Compound  Case  Functional  Remark  Result
H_i near the Si3N4/Al0.25Ga0.75N interfaces (polar faces of Al0.25Ga0.75N)  1.7 Å into the amorphous Si3N4 from interface 1, the metal face, (0001), of Al0.25Ga0.75N against Si3N4, bonded to 1 N at charge +1, bonded to 1 Ga at charge -1  r²SCAN  one site in one model; the defect moves or rebonds away from this site; the same calculation in HSE06 missed its lab check  energy of the +1/-1 transition level relative to the valence-band edge of Al0.25Ga0.75N 2.49 eV
interstitial H near the interface of Al2O3 on Al0.25Ga0.75N(0001)  5.0 Å into the amorphous Al2O3 from interface 1, the Ga face, (0001), of Al0.25Ga0.75N against Al2O3, bonded to 1 O at charge +1, bonded to 2 Al at charge -1  r²SCAN  one site in one model; a metastable level in HSE06; the H stays a proton, with its electrons on the stack's own atoms; its depth differs with its charge; the same calculation in HSE06 missed its lab check  energy of the 0/-1 transition level relative to the valence-band edge of Al0.25Ga0.75N 0.93 eV